First-principles data

Task: estimate the PBEsol result for monoclinic NaLiNb₄O₁₀ (space group C2/m, no. 12) (remark: doubtful: the cell and its end members may not have kept one structure).
Answer: ΔE_mix vs. Cmmm NaNb₂O₅ and Cmmm LiNb₂O₅ 0.072 meV per atom